crystal, system, theory, remark, result
gaseous AlH2(tBu), name: (tert-butyl)dihydridoaluminium, ωB97M-V without VV10//ωB97X-D3(BJ), not checked against measurements, average static electronic dipole polarizability 12.1 Å^3
the reaction SiH2Cl2* → SiH2Cl* + Cl* on Si-terminated C54-TiSi2(111) precovered with 3.7 N(CH3)2 per nm², 1.36 nm² cell, harmonic transition-state theory on RPBE//rev-vdW-DF2, "an adsorbed state may be short-lived; it may split as it lands; the layer rearranges into a higher form than its reference, and a lower one may exist; the reactant is unbound in this method, so this means little", base-10 logarithm of the forward reaction rate constant in s⁻¹ at 200 °C -7.5; base-10 logarithm of the forward reaction rate constant in s⁻¹ at 300 °C -4.2; base-10 logarithm of the forward reaction rate constant in s⁻¹ at 400 °C -1.9
zinc-blende SiC, "carbon divacancy, 3C polytype, charge +1, spin 1/2, about Cs symmetry, nucleus: Si with 2 C at 2.02 Å and 3 Si at 2.38 to 2.63 Å, 2.63 Å from the atom with the most spin", DD-PBE0 on HSE06 geometries, -, Voronoi spin population of the atom 0.104 electrons
"MoI4 + SiH4 → Mo(SiH3)I3 + HI (silylation, gas phase)", -, ωB97X-D3(BJ), -, "Δ‡S at 298 K and 1 bar (triplet path, vs. separated reactants) -115.3 J/(mol K); change in zero-point energy on going from the free reactants to the triplet transition state -3.6 kJ/mol"
H transfer from adsorbed CH2 to the Ni/Si-terminated NiSi(010) surface (unit cell with b < a < c) to give CH* and H*, -, RPBE//rev-vdW-DF2, not checked against measurements, reaction energy with each species adsorbed separately 0.30 eV
bare W(110), "reaction [C4H11O3P]* + Mo(CO)6 → [C4H11O3P]Mo(CO)5* + CO at a full inhibitor layer of butylphosphonic acid (bound by BuPO3H2 → PC4H10O3* + ½ H2; 5.4 per nm²), 1.48 nm² cell, gas at 10 Pa", transition-state theory on optB88-vdW//r²SCAN+rVV10, "not checked against measurements; from a constrained structure, not a true saddle; with estimated vibrations", "Arrhenius activation energy E_a with the adsorbed state as initial state, T = 250 °C 5.41 eV; log10[k(250 °C)/s⁻¹] for the adsorbed precursor state reacting -42.1; log10 of the reactive sticking probability at 250 °C -53.0"
decomposition of adsorbed SiH3Br to adsorbed SiH2Br and adsorbed H on the silicon-terminated (10-11) face of hexagonal MoSi2, -, rev-vdW-DF2, this method missed its lab check; the saddle is mainly another motion than the bond's breaking; further bonds break past the saddle, "activation energy from the adsorbed reactant 0.21 eV; apparent activation barrier, referenced to the gas-phase reactant -0.19 eV"
"monoclinic HfO2, space group P21/c, doped with neodymium (18.8% of cation sites) and containing 4.69% compensating oxygen vacancies", "relaxed lattice parameters and positions (zero stress), one Hf26Nd6O61 SQS, no configurational averaging", r2SCAN, not checked against measurements; 4f levels left out, calculated E_g (counting any defect levels) 4.46 eV
Zn-Si co-doped wurtzite GaN with 16.7% Zn and 16.7% Si on the cation sites, "relaxed lattice parameters and positions (zero stress), one Ga32Zn8Si8N48 SQS, no configurational averaging", r²SCAN+rVV10, -, "ECN(Ga) 3.9; d_mean(Ga), bond length 1.935 angstrom; ECN(Zn) 3.9; d_mean(Zn), bond length 2.007 angstrom; ECN(Si) 3.9; d_mean(Si), bond length 1.772 angstrom"
gas-phase dissociative ionization e⁻ + GaMe2(SiH3) → GaMe(SiH3) + CH3⁺ + 2 e⁻, -, PBE0-D3(BJ)//ωB97X-D3(BJ), not checked against measurements, 0 K thermochemical threshold energy 13.03 eV
the reaction CH2C* → CH2* + C* on Mo(111), -, optB88-vdW//rev-vdW-DF2, not checked against measurements, reaction energy with each species adsorbed separately 0.28 eV
gas-phase dissociative ionization e⁻ + SnH3(SMe) → SnH3 + SMe⁺ + 2 e⁻, -, r²SCAN-D4//ωB97X-D3(BJ), not checked against measurements, 0 K thermochemical threshold energy 11.84 eV